Calculations on Al substituting for Si in LaScRhSi2 (I-4m2) (1 in 10) with BLYP (remark: doubtful: it includes the strain energy of another functional's geometry) yield a substitution energy of 0.43 eV.

With DFT-r2SCAN, we obtain for the neutral H interstitial in V4SbSe8 (I-4m2, tetragonal) (26-atom cell) a density of states within about 0.4 eV of the Fermi energy of 0.338 states/eV per atom, a spin polarization ratio near the Fermi energy of -34.31 %, a total spin magnetic moment of the cell of 6.88 μ_B and a largest single-site spin moment (m_max) of 1.494 μ_B.